DFT results

Q: What does r2SCAN+rVV10 give for platinum cluster (n = 6) on a bare TiN(100) substrate (minimum-energy configuration found, non-reacted with the surface) (remark: this method missed its lab check; a larger cell may hold a lower, longer shape)?
A: The energy released per atom when isolated adatoms aggregate into the cluster (positive if exothermic) is 0.84 eV, the ΔE for detaching one adatom to infinite separation on the surface is 1.43 eV, the energy per atom relative to the bulk metal is 0.98 eV, the E_b = (E_slab + n E_atom − E_cluster/slab)/n is 5.13 eV, the fragmentation energy into adsorbed clusters of 4 and 2 atoms is 1.55 eV and the fragmentation energy into adsorbed clusters of 3 and 3 atoms is 1.29 eV.

Q: What does r2SCAN+rVV10 give for Rh_2 adsorbed on Si(100)-(2×1) with every dimer terminated as OH–Si–Si–H and all OH ends on the same side of the row (minimum-energy geometry found, adsorbate–surface reaction allowed) (remark: this method missed its lab check; may include a change of the surface itself; an atom lies within the surface; it reacts with the surface, and a lower structure may well be missing)?
A: The energy released per atom when isolated adatoms aggregate into the cluster (positive if exothermic) is 0.18 eV.

Q: What does r2SCAN+rVV10 give for a 3-atom Mo cluster on fluorinated α-Al2O3(0001), with 15.3 bridging F per nm² (lowest form found, unreacted with the surface) (remark: this method missed its lab check)?
A: The energy released per atom when isolated adatoms aggregate into the cluster (positive if exothermic) is 1.37 eV, the ΔE for detaching one adatom to infinite separation on the surface is 1.56 eV, the energy per atom relative to the bulk metal is 4.47 eV and the E_b = (E_slab + n E_atom − E_cluster/slab)/n is 1.52 eV.